First-principles data

SiH4* → SiH3* + H* on Si-terminated PtSi(011) (b < a < c) with 17.7 Pt nm⁻² preadsorbed, supercell area of 1.58 nm² by RPBE//rev-vdW-DF2 (remark: the saddle has no imaginary mode on a rigid slab) => saddle-point energy with respect to the gaseous reactant 0.33 eV
α-aluminum(III) oxide (#167), C_Al-V_Al associate, lowest-energy configuration for each charge state by HSEsol (remark: the spin is unsure; the supercell may bias an open shell's anisotropy; not checked against measurements) => dE_f/dε for biaxial strain in the (001) plane, tension positive, q = 0 47 meV/%, lowest slope of formation energy vs. tensile strain among defect orientations, uniaxial stress along [100], charge 0 8 meV/%, strain derivative of the defect formation energy for uniaxial stress along [100] (tensile strain positive), charge state 0, maximum over defect orientations 29 meV/%
amorphous InGaZnO_x (In/Ga/Zn molar ratio 3/1/2), Ga atom (neighbours O at 1.85, 1.86 and 1.88 Å; nearest metal Ga at 3.09 Å; 1.72 Å from the defect) with the most spin in its sphere at an O vacancy with one H 2.2 Å away (charge 0; as H on metal; the missing O was bonded to 2 In and 1 Ga; the metals nearest to the vacant site are Ga at 1.7 Å, In at 2.0 Å, In at 2.4 Å, Ga at 3.4 Å and Zn at 3.5 Å) by r2SCAN (remark: not checked against measurements; a learned potential made the glass; this method's Ga and In couplings were 30 to 70% too small in two measured radicals; the isotropic part lacks core polarization; this form is never the stable one in HSE06) => ⁶⁹Ga isotropic hyperfine coupling constant 2279 MHz, smallest-magnitude ⁶⁹Ga A-tensor principal value 2208 MHz, ⁶⁹Ga hyperfine tensor eigenvalue of second-largest magnitude 2210 MHz, ⁶⁹Ga HFC tensor principal value of greatest magnitude 2418 MHz
Ta (Im-3m), Y on Ta's site by r2SCAN (remark: the same calculation in PBEsol missed its lab check) => relaxation volume 8.5 Å^3, biaxial strain coefficient of the formation energy, (110) plane, tensile strain positive -102 meV/%, dE_f/dε (uniaxial stress ∥ [100], tensile ε > 0) -27 meV/%
HfO2:La (Pca2₁, 12.5% cation-site substitution, 3.12% of O sites vacant for charge balance), (001) epitaxial film, biaxial strain of -2%, alloy modelled by one Hf28La4O62 SQS, spatially uniform switching by oxygen transit through the metal planes, via Pbcm by r²SCAN+rVV10 (remark: the polar phase is strongly distorted) => mean anion displacement relative to the cations 0.847 Å, path-averaged Z* per anion -1.99 e
3C-carborundum (#216), C_i center, N↑ − N↓ equivalent to 1 μB at q = +1 and 2 μB at q = 0 by HSE06 (remark: the spin is unsure; such values missed their lab check) => ΔE_rel at q = +1, initial geometry q = 0 0.53 eV, SHR in charge state +1, from the geometry of charge state 0 7.9, energy of the effective phonon mode at charge +1, 1D configuration coordinate for the +1/0 transition 62 meV, ΔE_rel at q = 0, initial geometry q = +1 0.53 eV, SHR in charge state 0, from the geometry of charge state +1 7.9, energy of the effective phonon mode at charge 0, 1D configuration coordinate for the +1/0 transition 62 meV
reaction of SiHCl2OCH3 with CH3OH to form SiCl2(OCH3)2 and H2 in the gas phase by ωB97X-D3(BJ) => ΔS_rxn at 298 K and 1 bar -53.1 J/(mol K), ΣZPE(products) − ΣZPE(reactants) -18.2 kJ mol⁻¹
reaction of water with Ge(OH)3-OSiH3 (SiGe oxide cluster model) that breaks the Ge–O bond in aqueous solution, pure water, 6 explicit water molecules added, via the associative pathway by LC-ωPBE-D3(BJ)/SMD//B3LYP-D4 (remark: this method missed its lab check) => maximum Gibbs energy rise from the reactants or any minimum to a later transition state at 25 °C 47.1 kJ mol⁻¹, log10 k (Eyring, per bond, k in s⁻¹, 25 °C, pure water) 4.5
F-43m AlP with [Sn_Al] = 1.5×10²¹ cm⁻³ (6.25% of Al sites), regularly spaced neutral dopants, constrained to the pristine r2SCAN cell, no SO coupling by LAK on r²SCAN geometries (remark: not checked against measurements) => number of conduction-band electrons per donor 1
cubic aluminium arsenide, Mn_i center, under the most favourable growth conditions for the dopant, Δμ_Mn = -0.33 eV relative to the elemental phase by r²SCAN with HSE06 band edges (remark: a lower state may be missing; not checked against measurements) => formation energy (charge +2, Fermi level at VBM) -0.29 eV, formation energy (charge +1, Fermi level at VBM) 1.04 eV, formation energy (charge 0, Fermi level at VBM) 2.82 eV, ΔHf (EF = E_VBM + Eg/2) 1.79 eV
MoO2Cl2 on clean Si(111)-(2×2) with adatoms and rest atoms, coverage 0.65 per nm², reacted: split into MoO2Cl (on Si) and Cl (on Si), 1 Mo-Cl bond opened by r²SCAN+rVV10 (remark: this method missed its lab check; other products may be lower) => reactive adsorption energy from the gas (negative if exothermic) -3.99 eV
Zn at the site of an aluminum dangling bond with three N neighbours, near the interface of Si3N4 grown on the polar faces of Al0.25Ga0.75N, in the Al0.25Ga0.75N layer, 0.7 Å from its metal-polar (0001) boundary with Si3N4 (interface 1) by HISS (remark: one site in one model; a hybrid's energy for a metal is a doubtful reference; not checked against measurements) => passivation reaction energy (negative if exothermic) exchanging atoms with hcp Zn and fcc Al (Fermi level at mid-gap of Al0.25Ga0.75N) 2.06 eV
gaseous RuOBr, name: bromooxoruthenium by G0W0@ωB97X-D3(BJ)//ωB97X-D3(BJ) (remark: not checked against measurements; a ground state's spin is unsure) => ionisation energy of occupied level 7, counted from the highest, degenerate levels grouped 11.2 eV, ionisation energy of occupied level 8, counted from the highest, degenerate levels grouped 11.5 eV, ionisation energy of occupied level 9, counted from the highest, degenerate levels grouped 11.6 eV, ionisation energy of occupied level 10, counted from the highest, degenerate levels grouped 12.0 eV, ionisation energy of occupied level 11, counted from the highest, degenerate levels grouped 12.7 eV, ionisation energy of occupied level 12, counted from the highest, degenerate levels grouped 12.9 eV
O diffusion along the coincidence interface of Mo(110) with Si-terminated 3C-SiC(111), commensurate 6:5 interface supercell, rotated 19.5°, SiC strained 2.3%/0.2% by r2SCAN (remark: this method missed its lab check; an idealized interface) => total activation energy for diffusion along [-111] 1.68 eV, total activation energy for diffusion along [1-12] 1.83 eV
tetragonal TiAlN2 (#141), I_i center, most stable configuration, I chemical potential from HI (reactant) and H2 (product) by PBEsol on rescaled r²SCAN geometries (remark: not checked against measurements; the small cell strains the interstitial, raising its energy) => E_sol (no ZPE) 13.57 eV, dissolution energy with r2SCAN zero-point correction 13.60 eV
Cl-covered RuAl(110) (6.0 Cl/nm² on the terrace), etch step *RuCl + *Cl → RuCl2(g) (the Ru is an adatom, and takes Cl from the terrace), 1.00 nm² supercell by rev-vdW-DF2//r²SCAN+rVV10 (remark: not checked against measurements; its electronic state is in doubt; r2SCAN+rVV10's magnetism here may be an artefact; the open-shell product is less sure) => overall barrier including desorption (largest rise from any state to a later one) 4.51 eV